Computed values

formula & symmetry & method & remark & net magnetic moment μ [μB per atom] \\
\hline
ErFeZn2 & P-1 & DFT (r2SCAN) & 4f moments left out; the magnetic order is undecided & 0.66 \\